First-principles data

compound	space group	method	volume [Å³/atom]
MgZnTe2	Cm	DFT (PBEsol)	30.5